compound; symmetry; theory; remark; mixing enthalpy with respect to P4/mmm PdAuSb4 and P4/mmm PdAgSb4 [meV atom⁻¹]
AuAgPd2Sb8; I4/mmm; WC; doubtful: it includes the strain energy of another functional's geometry; 0.479